Calculated properties

15R-SiC in R3m by G₀W₀@r2SCAN → computed excess of the least direct gap over the band gap by G0W0, before the exciton 1.42 eV
Ac4 I4 O3 in Pmm2, No. 25 by G₀W₀@r2SCAN → computed excess of the least direct gap over the band gap by G0W0, before the exciton 0.54 eV
Al1 B4 H1 N4 O6 Si2 in P-1, No. 2 by G₀W₀@r2SCAN → computed excess of the least direct gap over the band gap by G0W0, before the exciton 0.76 eV
Ga2 P4 Si1 Zn1 in I-42m, No. 121 by G₀W₀@r2SCAN → computed excess of the least direct gap over the band gap by G0W0, before the exciton 0.00 eV
inverse spinel Cd2SnO4 in Imma, No. 74 by G₀W₀@r2SCAN → computed excess of the least direct gap over the band gap by G0W0, before the exciton 0.04 eV
Ca1 Mg2 N6 Zr3 in Fddd, No. 70 by G₀W₀@r2SCAN → computed excess of the least direct gap over the band gap by G0W0, before the exciton 0.00 eV
M-SmTaO4 by G₀W₀@r2SCAN (remark: 4f levels left out) → computed excess of the least direct gap over the band gap by G0W0, before the exciton 0.17 eV
Al2 Ge5 O13 in P2/m, No. 10 by G₀W₀@r2SCAN → computed excess of the least direct gap over the band gap by G0W0, before the exciton 0.00 eV
Zr3Sn7O20 in P2/m by G₀W₀@r2SCAN → computed excess of the least direct gap over the band gap by G0W0, before the exciton 0.00 eV
As1 La1 O9 W2 in C2/c, No. 15 by G₀W₀@r2SCAN → computed excess of the least direct gap over the band gap by G0W0, before the exciton 0.03 eV
K1 Se4 Tm1 Zr1 in Pnma, No. 62 by G₀W₀@r2SCAN (remark: 4f levels left out) → computed excess of the least direct gap over the band gap by G0W0, before the exciton 0.00 eV
Al2 In1 P3 in Cmc2_1, No. 36 by G₀W₀@r2SCAN → computed excess of the least direct gap over the band gap by G0W0, before the exciton 0.22 eV
Hf1 O6 Pb2 in Pbcn, No. 60 by G₀W₀@r2SCAN → computed excess of the least direct gap over the band gap by G0W0, before the exciton 0.00 eV
Ba3AlO3NHF in Pnma by G₀W₀@r2SCAN → computed excess of the least direct gap over the band gap by G0W0, before the exciton 0.00 eV
phenacite-type Li2WO4 by G₀W₀@r2SCAN → computed excess of the least direct gap over the band gap by G0W0, before the exciton 0.00 eV
LaTiSbO6 in P2/m by G₀W₀@r2SCAN → computed excess of the least direct gap over the band gap by G0W0, before the exciton 0.04 eV
Na2 O8 Sr7 in P-3m1, No. 164 by G₀W₀@r2SCAN → computed excess of the least direct gap over the band gap by G0W0, before the exciton 0.00 eV
Al2 As3 In1 in Cc, No. 9 by G₀W₀@r2SCAN → computed excess of the least direct gap over the band gap by G0W0, before the exciton 0.00 eV
Ga1 N11 P6 in Cm, No. 8 by G₀W₀@r2SCAN → computed excess of the least direct gap over the band gap by G0W0, before the exciton 0.01 eV
BeWO4 in F-43m by G₀W₀@r2SCAN → computed excess of the least direct gap over the band gap by G0W0, before the exciton 0.00 eV
CsDySeS in P63mc by G₀W₀@r2SCAN (remark: 4f levels left out) → computed excess of the least direct gap over the band gap by G0W0, before the exciton 0.71 eV
ordered AlSb0.75As0.25 in P-43m, No. 215 by G₀W₀@r2SCAN → computed excess of the least direct gap over the band gap by G0W0, before the exciton 0.13 eV
F15 Li1 Ta2 Zn2 in R-3c, No. 167 by G₀W₀@r2SCAN → computed excess of the least direct gap over the band gap by G0W0, before the exciton 0.01 eV
O3 Si1 Sr1 in Pm-3m, No. 221 by G₀W₀@r2SCAN → computed excess of the least direct gap over the band gap by G0W0, before the exciton 0.74 eV